Computed values

Compound, Symmetry, System, Functional, Remark, Result
C₈H₈BrNSe₂, No. 4, at a pressure of 2 GPa, HISS, doubtful, hole mass (harmonic mean over directions) 2.349 m_e
Co₂Ti₅Ta, No. 115, -, PET-OMat-S (machine-learned potential), doubtful: the cell is unstable against strain in DFT, bulk modulus 142 GPa
ordered AlAs₀.₈Sb₀.₂, No. 82, -, GFN1-xTB (tight binding), -, bulk modulus 68 GPa
ordered Ga₀.₂Al₀.₈N, No. 82, -, PBEsol+D3, -, calculated band gap 3.25 eV